[PBEsol] Tb3PS2 (space group Immm, #71): energy of formation = -2.0 eV per atom